MnTi2O4 (I4_1/amd, no. 141), v_Mn^× center, supercell of 28 atoms; GGA-PBEsol; density of states within about 0.4 eV of the Fermi level: 0.494 states/eV per atom; spin polarisation near the Fermi level: -22.34 %; net spin moment of the cell: 12.65 μB; largest spin moment on one atom: 3.901 μB
Ti4Ru3Cu (Fmmm, no. 69); SCAN+rVV10; density of states within about 0.4 eV of the Fermi level: 0.560 states/eV per atom
A15 Ta3Au, Fe_Au center, sublattice concentration 1/8; HSE; density of states within about 0.4 eV of the Fermi level: 0.826 states/eV per atom
NbAu2 (P6/mmm, no. 191), Pb_Au center, sublattice concentration 1/18; r²SCAN+rVV10; density of states within about 0.4 eV of the Fermi level: 0.569 states/eV per atom
CoAuSn4 (P4/mmm); r²SCAN+rVV10; density of states within about 0.4 eV of the Fermi level: 0.438 states/eV per atom
ZrNbTe4 (C2/m, no. 12), v_Zr^× center, supercell of 36 atoms; r²SCAN; density of states within about 0.4 eV of the Fermi level: 0.453 states/eV per atom
Ni3Fe (P4/nmm, no. 129), Pd_Ni center (site 1 of 3), dopant: Pd, 16.7%; r²SCAN; density of states within about 0.4 eV of the Fermi level: 1.042 states/eV per atom; spin polarisation near the Fermi level: -71.07 %; net spin moment of the cell: 9.708 μB; largest spin moment on one atom: 2.951 μB
Pd6Sn2Te (P-62m, no. 189), Pd_Sn^× center, supercell of 27 atoms; GGA-PBEsol; density of states within about 0.4 eV of the Fermi level: 0.386 states/eV per atom
La2Au3AgAl4 (P-4m2), neutral Al vacancy (site 1 of 3), 30-atom cell; r²SCAN; density of states within about 0.4 eV of the Fermi level: 0.550 states/eV per atom
ZrSnS3Se (Cm, no. 8); rVV10; density of states within about 0.4 eV of the Fermi level: 0.261 states/eV per atom
Pd2Ni3GeSi3 (Amm2, no. 38), Si_Pd^× center, supercell of 36 atoms; HISS; density of states within about 0.4 eV of the Fermi level: 0.257 states/eV per atom
Ti4O5 (I4/m, no. 87); GFN1-xTB (tight binding); density of states within about 0.4 eV of the Fermi level: 2.186 states/eV per atom
YSc3Zn8 (P3m1, no. 156), v_Sc^× center (next to 1 Sc, 3 Y and 12 Zn), supercell of 36 atoms; r²SCAN; density of states within about 0.4 eV of the Fermi level: 0.659 states/eV per atom
La4GaSn3 (Pmm2, no. 25); HISS; density of states within about 0.4 eV of the Fermi level: 0.637 states/eV per atom
orthorhombic PdSi; r²SCAN; density of states within about 0.4 eV of the Fermi level: 0.265 states/eV per atom; shear modulus (Hill average): 70.20 GPa; Young's modulus (Hill average): 184.2 GPa; Poisson's ratio (Hill average): 0.312; longitudinal speed of sound in a polycrystal: 5.824 km/s; transverse speed of sound in a polycrystal: 3.046 km/s
Ta2MoAlN2 (P4/nmm), Zn substituting for Al, 1 in 8; r²SCAN; density of states within about 0.4 eV of the Fermi level: 0.283 states/eV per atom
Zr2Ir3In2 (R-3m, no. 166), v_Ir^× center (11-fold site), supercell of 28 atoms; HSE12s; density of states within about 0.4 eV of the Fermi level: 0.256 states/eV per atom
MnCrIr6 (P-6m2); SCAN+rVV10; density of states within about 0.4 eV of the Fermi level: 0.719 states/eV per atom; spin polarisation near the Fermi level: 48.90 %; largest spin moment on one atom: 2.940 μB; energy of mixing from CrIr3 and MnIr3 in the P63/mmc structure: -5.284 meV/atom
Ti6PdIn (Pm-3, no. 200), Co_Pd center, sublattice concentration 1/4; GGA-PBEsol; density of states within about 0.4 eV of the Fermi level: 1.300 states/eV per atom
MoIr3 (P63/mmc), Cu substituting for Mo, 1 in 6; LDA; density of states within about 0.4 eV of the Fermi level: 0.626 states/eV per atom
AuBi2As (R3m, no. 160), Sn_Bi center (site 1 of 2), dopant: Sn, 25%; GGA-PBEsol; density of states within about 0.4 eV of the Fermi level: 0.449 states/eV per atom
D022 TaAl3 (I4/mmm), Mn substituting for Ta, 11.1% Mn; r²SCAN+SOC; density of states within about 0.4 eV of the Fermi level: 0.187 states/eV per atom; net spin moment of the cell: 2.451 μB; largest spin moment on one atom: 2.957 μB; largest orbital moment on one atom, in size: 0.030 μB
LiMgPtSb (F-43m, no. 216); HSE; density of states within about 0.4 eV of the Fermi level: 0.100 states/eV per atom
Y6PtTe3S2 (C2/m), Cl substituting for S, 1 in 8; HSEsol; density of states within about 0.4 eV of the Fermi level: 0.325 states/eV per atom
Zr4AgAu3Zn8 (Imm2, no. 44); HSE; density of states within about 0.4 eV of the Fermi level: 0.383 states/eV per atom; energy of mixing from ZrAuZn2 and ZrAgZn2 in the Cmcm structure: 1.592 meV/atom
B6AlInSb6As2 (Fmm2); GGA-PBEsol; density of states within about 0.4 eV of the Fermi level: 0.154 states/eV per atom; energy of mixing from B3AlSb3As and B3InSb3As in the Pmm2 structure: 3.140 meV/atom
AuCu2Al3 (P4/mmm, no. 123); r²SCAN; density of states within about 0.4 eV of the Fermi level: 0.252 states/eV per atom
PbO2 (Pnma), Li substituting for Pb, 1 in 8; MS-B86bl; density of states within about 0.4 eV of the Fermi level: 0.872 states/eV per atom
Sc2Pt4AlSi3 (P-4m2, no. 115), Si_Sc^× center, supercell of 40 atoms; r²SCAN; density of states within about 0.4 eV of the Fermi level: 0.449 states/eV per atom
W2TiMoTe8 (P3m1, no. 156); rev-vdW-DF2; density of states within about 0.4 eV of the Fermi level: 0.248 states/eV per atom
W3ReS2Se6 (Pm, no. 6), v_Se^× center (site 1 of 6), supercell of 24 atoms; HSE (remark: doubtful: the cells may differ in a second way, such as a distortion that only some of them made, so their differences needn't come from the stated change); density of states within about 0.4 eV of the Fermi level: 0.195 states/eV per atom
Ni2Ge (P6_3/mmc, no. 194), Pd_Ni center (11-fold site), sublattice concentration 1/24; r²SCAN; density of states within about 0.4 eV of the Fermi level: 0.556 states/eV per atom